formula	space group	system	method	remark	result
LaF3 (0001) surface	-	ligand transfer F* + AlCl3 → Cl* + AlFCl2, which hands Cl to a top La atom (originally bonded to 9 F), 1.33 nm² surface cell	ωB97M-V//r2SCAN+rVV10	r2SCAN+rVV10 missed its lab check on barriers; a higher saddle may lie on the way; a lower path may exist	intrinsic barrier from the adsorbed state 0.85 eV; saddle-point energy relative to the separated reactants -1.46 eV; reverse activation barrier relative to the adsorbed products 1.45 eV; maximum energy climb along the path through desorption, from any state to a later one 2.46 eV
beta-carborundum	-	C–C complex (C(Si)–C(Si)), 3C polytype, charge +2, Cs symmetry, local vibrational mode: the 6th highest of 6, mostly of atoms other than the defect's C and C, in a phonon gap	r2SCAN	its lab check passed, but had no case like this; the structure may be metastable in r2SCAN	harm. freq. 682 cm^-1
dititanium nitride (Ti2N)	P42/mnm, #136	substitutional Fe impurity at the Ti site (Fe(Ti)), chemical potentials bounded by the elemental phases or spontaneous vacancy formation, competing compounds not considered	RPBE on r2SCAN geometries	not checked against measurements	heat of solution of bulk iron at the Ti-rich limit 2.09 eV; heat of solution of bulk iron at the N-rich limit 0.31 eV
the gas-phase dissociation Cr(CO)4(PH3) → Cr(CO)3(PH3) + CO	-	-	B2GP-PLYP-D3(BJ)//ωB97X-D3(BJ)	not checked against measurements	bond dissociation energy at 0 K 1.90 eV
amorphous In-Ga-Zn oxide (In:Ga:Zn = 1:1:4)	-	O atom (bonded to 4 Zn; 3.52 Å from the defect) at an O vacancy with one H 2.9 Å away (charge -1; as H on metal; the missing O was bonded to 4 Zn; the metals nearest to the vacant site are Zn at 1.1 Å, Zn at 1.6 Å, Zn at 2.2 Å, Zn at 3.2 Å and Zn at 3.3 Å)	r2SCAN	such values missed their lab check; a learned potential made the glass; metals trap two of the electrons, and in HSE06 such forms are almost never as stable as charge +1; includes a lasting rearrangement of the glass	nuclear quadrupole coupling constant C_Q of ¹⁷O 3.91 MHz; electric field gradient asymmetry parameter 0.65
ZnInGaO4	R3m	interstitial Si, ordered model, charge +4	r2SCAN	its structure depends on the supercell's size	nearest-neighbor Si–O distance 1.65 Å; Si–O distance (2nd to 3rd nearest O atoms) 1.66 Å; distance between Si and its 4th closest O neighbour 1.67 Å
zinc-blende Si0.5Ge0.5	F-43m, #216	P–vacancy complex (P(Ge)–Vac(Si)), chemically ordered alloy, total spin moment of 1 μ_B in the 0 charge state and 2 μ_B in the -1 charge state	DD-r2SCAN	the spin is unsure; such values missed their lab check	Franck–Condon relaxation energy in charge state 0 after a vertical transition from charge state -1 0.13 eV; Huang–Rhys factor in charge state 0, starting from the geometry of charge state -1 13; effective phonon energy ħΩ in charge state 0, along the 0/-1 configuration coordinate 10 meV; Franck–Condon relaxation energy in charge state -1 after a vertical transition from charge state 0 0.15 eV; Huang–Rhys factor in charge state -1, starting from the geometry of charge state 0 14; effective phonon energy ħΩ in charge state -1, along the 0/-1 configuration coordinate 10 meV
In-Ga-O in the amorphous phase (In:Ga at. ratio 1:5)	-	Ga atom (bonded to 5 O; to 4 O without the defect; 3.76 Å from the defect) at an O vacancy (charge 0; the missing O was bonded to 3 Ga; nearest metals Ga at 1.4 Å, Ga at 1.7 Å, Ga at 2.1 Å, Ga at 3.1 Å and Ga at 3.6 Å)	HSE06 on r2SCAN geometries	such values missed their lab check; a learned potential made the glass	⁷¹Ga C_Q -16.6 MHz
zircon (ZrSiO4)	-	substitutional P impurity at the Si site (P(Si)), total spin moment of 0 μB in the +1 charge state and 1 μB in the 0 charge state	r2SCAN	one charge is never the lowest (negative U); such energies were too low in their lab check	vertical photoionisation energy for electron release from charge state 0 0.54 eV; vertical emission energy for radiative hole capture at charge state 0 4.69 eV
wurtzite gallium(III) nitride	-	Mn–Si complex (Mn(Ga)–Si(Ga)), charge 0, Cs symmetry, local vibrational mode: the 3rd highest of 8, mainly a stretch of N-Si	HSE06 at r2SCAN's lattice	may lie within the host's longitudinal optical band	harm. freq. 775 cm^-1
a single Al adatom at a B step (with a triangular microfacet) of Re(0001)	-	-	r2SCAN+rVV10	-	nearest-neighbour distance to Re at the foot of the step 2.61 Å; magnitude of the Hirshfeld spin moment at the step's foot 0.00 μ_B
cobalt disilicide (CoSi2)	Fm-3m, #225	Hf diffusion by exchange with a vacancy, Hf substituting for Co together with an Co vacancy as the initial state, whose lowest-energy solute-vacancy complex places Hf on an Si site	PBEsol on r2SCAN geometries	not checked against measurements; a structure wasn't relaxed in its final electronic state; the host rearranges differently round the pair and the lone vacancy	solute–vacancy binding energy (positive = attractive) 1.21 eV
zinc-blende gallium(III) arsenide	-	B–vacancy complex (B(Ga)–Vac(Ga)), charge 0, spin 3/2, about Cs symmetry, nucleus: As with 4 Ga at 2.45 to 2.47 Å, 7.27 Å from the atom with the most spin, mean of 2 alike	HSE06	the ground state is unsure; the isotropic part lacks core polarization; in a test radical the isotropic part was over 25% off the all-electron value	smallest-magnitude principal value of the ⁷⁵As hyperfine tensor 5.85 MHz; intermediate-magnitude principal value of the ⁷⁵As hyperfine tensor 6.36 MHz; ⁷⁵As principal hyperfine coupling constant of largest magnitude 22.0 MHz
Ga-Zn-O in the amorphous phase (Ga:Zn at. ratio 5:1)	-	O atom (bonded to 2 Ga and 1 Zn; 2.60 Å from the defect) at an O vacancy holding two H (charge 0; as two H on metals; the missing O was bonded to 2 Ga and 1 Zn; nearest metals Ga at 1.7 Å, Ga at 1.9 Å, Zn at 2.0 Å, Ga at 3.0 Å and Ga at 3.2 Å)	r2SCAN	such values missed their lab check; a learned potential made the glass	nuclear quadrupole coupling constant C_Q of ¹⁷O 4.65 MHz; electric field gradient asymmetry parameter 0.50
aluminium (Al)	Fm-3m, #225	Re randomly substituted for Al, c = 2.9/100 per lattice site	r2SCAN on PBEsol geometries	-	approx. Al share of PDOS(EF) 78 %; approx. Re share of PDOS(EF) 22 %
Zr substituting for Ir at the Σ5 (310)[001] symmetric tilt grain boundary in IrAl with the CsCl structure	-	one solute per 0.85 nm² of boundary area	RPBE	not checked against measurements	Rice-Wang change in work of separation per solute atom, solute at its most stable site on either fracture surface (negative if embrittling) -0.71 eV
ordered Hf0.5Zr0.5O2	Pc, #7	Si–vacancy complex (Si(Hf)–Vac(O)), on the O sublattice with 2 Hf and 1 Zr neighbours, average bond length 2.11 Å, total magnetization 0 μB for q = 0 and 1 μB for q = -1, in a metastable structure at q = -1	HISS	it has rearranged away from the named sites; this method missed its lab check	charge-state transition level (0/1−) referenced to the VBM 5.78 eV; charge-state transition level (0/1−) under the CBM 0.72 eV
chlorine-doped γ-InSe, R3m, with Cl substituting for 3.12% of the Se atoms (5.3×10²⁰ /cm³)	-	bulk layered crystal, ordered array of neutral dopants, site bonded to 3 In in the upper half of its layer (along z), undoped r2SCAN+rVV10 lattice, no SOC	TASK on r2SCAN+rVV10 geometries	not checked against measurements; the sampled k-points may miss some valleys	Fermi energy above the conduction band edge for jellium doping of the pure host to the same electron density 0.687 eV
restructured a-Si3N4 bearing F and NH, with 3.4 N nm⁻² each replaced by 3 F	-	removal of one surface atom as SiF4(g), 1.16 nm² surface cell	HSE06//r2SCAN+rVV10	not checked against measurements; a rebuilt layer, which a real surface needn't reach; an upper bound; one patch of a glass that a learned potential made	lowest removal energy found among the sites, with any ligands supplied by the surface 2.31 eV
Ga-Zn-O in the amorphous phase (Ga:Zn at. ratio 2:1)	-	Ga atom (with a share of the trapped electrons; neighbours O at 1.86, 1.87 and 1.92 Å; nearest metal Ga at 2.43 Å; 2.77 Å from the defect) at an O vacancy (charge 0; the missing O was bonded to 3 Ga; nearest metals Ga at 1.4 Å, Ga at 2.2 Å, Ga at 2.8 Å, Zn at 3.3 Å and Ga at 3.3 Å)	r2SCAN	such values missed their lab check; a learned potential made the glass	⁷¹Ga C_Q -20.7 MHz; electric field gradient asymmetry parameter 0.73
AbbA BccB-to-AbbA CaaC sliding transition of a parallel GaSe-type AlS bilayer	-	stacking listed bottom to top, anions in uppercase	optB86b-vdW	not checked against measurements; this method probably binds layers somewhat too strongly	interlayer cohesive energy 19.68 meV/Å²; barrier to relative in-plane translation of the layers 12.20 meV per unit cell; activation energy per unit area for layer sliding 1.111 meV/Å²
hydroxylated (-111) face of monoclinic-phase HfO2 bearing 2.3 terminal and 2.3 bridging OH groups per square nanometer	-	C atom (in C8H10O2Ru; bonded to O and Ru; one of 2 alike) of the adsorbed product of the step Ru(dmbd)(CO)3 → Ru(dmbd)(CO)2* + CO (dmbd = 2,3-dimethylbutadiene), adsorbed at an areal density of 0.76/nm²	HSE06 ΔSCF on r2SCAN+rVV10 geometries	its lab check passed, but had no case like this; the product may have lower forms	BE(C 1s) relative to E_vac of the surface prior to adsorption (single-line experimental calibration) 292.38 eV
α-cristobalite SiO2(101) slab bearing 4.9 single silanols (≡Si-OH) per square nanometer of surface	-	band of the umbrella of CH3 bonded to C (2 modes per cell) at the reacting site after the step O-H* + Hf(MeCp)2Me(OMe) → O-Hf(MeCp)2Me* + MeOH, cell area 1.6 nm²	r2SCAN+rVV10	not checked against measurements; the product may have lower forms	absolute IR intensity A per cell (E-field perpendicular to the surface) 0.5 km/mol
reaction Ru(acac)3* → Ru(CH3C(O)CC(CH3)O)(acac)2* + H* on Al-terminated RuAl(100) precovered with 2.5 CH3 per nm²	-	1.61 nm² cell, acac: acetylacetonate	optB88-vdW//rev-vdW-DF2	the same calculation in rev-vdW-DF2 missed its lab check on clean surfaces' barriers	intrinsic activation energy of the surface step, from the adsorbed reactant 2.20 eV; transition-state energy relative to that on the clean surface, both referenced to the gas phase -0.09 eV
hydroxylated α-Al2O3(0001), with 15.3 bridging OH per nm²	-	N atom (in a molecule with no bond to the surface; bonded to 3 C; one of 2 alike) of intact adsorbed 1,3-dimethylimidazol-2-ylidene, coverage 0.73 per nm²	r2SCAN ΔSCF on r2SCAN+rVV10 geometries	not checked against measurements	ΔBE of N 1s vs. 3-fold C-coordinated N in gas-phase IMe carbene -0.26 eV; initial-state part of the N 1s shift (relative to N bonded to 3 C in gaseous IMe) 0.53 eV; final-state (screening) part of the N 1s shift (relative to N bonded to 3 C in gaseous IMe) -0.79 eV
ditungsten nitride (W2N)	I41/amd, #141	suspended 0.59 nm diameter [001]-oriented nanowire, longitudinal transport at 300 K, one 18-atom W12N6 unit per period	RPBE on rescaled r2SCAN geometries	not checked against measurements; functionals differ widely on its moments; gapped, so only thermal carriers conduct and the value is very unsure	G_ball 0.758 G₀; ballistic Landauer conductance per cross-sectional area G/A 0.209 ×10¹⁵ S/m²; ballistic G/A as a fraction of the bulk value 0.289; ratio of electrical conductivity to that of the bulk for a common constant relaxation time 0.138
sinoite (disilicon dinitride oxide)	-	substitutional Ni impurity at the Si site (Ni(Si)), total spin moment of 3 μB in the -1 charge state and 2 μB in the -2 charge state	r2SCAN	from an extrapolated curve; such barriers missed their lab check, and real ones can be far lower	ΔEb for electron capture, q = -1 (classical, from potential energy curves along the configuration coordinate) 1.05 eV; hole capture barrier Eb (classical, CCD, initial charge state q = -2) 1.87 eV
Ga dangling bond (backed by three N) after O addition, near the interface of Si3N4 on the polar faces of GaN	-	0.6 Å inside GaN from interface 1, Si3N4/GaN on the (0001) Ga face	HSE06	one site in one model; a metastable level; a lower structure may be missing; the passivant also bonds to other atoms; the defect moves or rebonds away from this site; this method missed its lab check	(+1/0) charge transition level above the VBM of GaN 1.51 eV
purple gold (AuAl2)	Fm-3m, #225	Cd impurity, chemical potentials bounded by the elemental phases or spontaneous vacancy formation, competing compounds not considered	optB86b-vdW on r2SCAN geometries	the same calculation in r2SCAN missed its lab check	Au-rich equilibrium activation enthalpy of diffusion via V_Al, with its most stable site as the zero of energy 1.93 eV; Al-rich equilibrium activation enthalpy of diffusion via V_Al, with its most stable site as the zero of energy 2.59 eV
potassium-doped tetragonal HfO2 (space group P42/nmc) with K on 6.25% of its cation sites and compensating vacancies on 4.69% of its O sites	-	zero stress, one Hf30K2O61 special quasirandom structure (SQS)	HSE06 on r2SCAN+rVV10 geometries	not checked against measurements; the tetragonal cell is distorted, and is tetragonal only on average	theoretical band gap (counting any defect levels) 6.04 eV
fcc Ir Σ9 (221)[1-10] symmetrical tilt grain boundary with Mg impurity	-	Ir-site substitution at the site of greatest compression, GB area per solute 0.89 nm²	r2SCAN	this method missed its lab check	energy change on moving the solute from a substitutional site in bulk Ir to the segregation site 0.08 eV
ZrO2, orthorhombic Pbca, antipolar, V_O site fraction 1.56%, uncompensated	-	in-plane lattice fixed to that of the (001)-oriented polar phase under 0% biaxial strain, own lowest-energy orientation, Zr32O63 supercell	PBEsol	not checked against measurements	shortest axis of the pseudocubic unit cell 5.023 Å; intermediate-length cell edge in the pseudocubic setting 5.051 Å; longest pseudocubic axis 5.255 Å